antifluorite Mg2Sn (Fm-3m)
functional: r²SCAN
remark: doubtful: the gap is so narrow that the bands may be crossed or inverted
calculated minimum direct band gap: 2.031 eV
experimental value: smallest direct gap = 1.2 eV

Ga2NP(11-20) (P3m1), 3.5 Å slab
functional: PBEsol+D3(BJ)
remark: doubtful: it includes the strain energy of another functional's geometry
surface formation energy: 0.94 J m-2

LaPd2Ge2 (I4/mmm), Sr(La) center, 1-in-5 replacement
functional: LAK
density of states within about 0.4 eV of the Fermi energy: 0.530 states/eV per atom

ScAlO3(11-20) (R3c), 7.7 Å slab
functional: GGA-PBE
nearest-neighbor distance averaged over all atoms: 1.895 angstrom
vertical distance between the film's topmost and bottommost nuclei: 6.703 angstrom
minimum interatomic distance: 1.816 angstrom

MnFe2Co (P4mm)
functional: GGA-PBEsol
unit-cell edge length a: 2.787 angstrom
c-axis length: 5.605 angstrom
ρ_calc: 8.605 g/cc
nearest-neighbor distance averaged over all atoms: 2.408 angstrom
minimum interatomic distance: 2.399 angstrom

CaCu5-type YCu5, neutral V(Y) center, Cu-rich limit, 36-atom supercell
functional: optB88-vdW
remark: doubtful: it includes the strain energy of another functional's geometry
energy of formation: 1.66 eV

2H-Ag
functional: r²SCAN
density of states within about 0.2 eV of the Fermi energy: 0.279 states/eV per atom
average Fermi velocity: 13.80 10⁵ m/s

2H-SiC (P63mc)
functional: LDA
calculated widest DOS gap near the Fermi level EF: 2.195 eV
calculated energy separation between the highest filled and lowest empty states: 2.195 eV
experimental value: band gap = 3.2 eV (2H)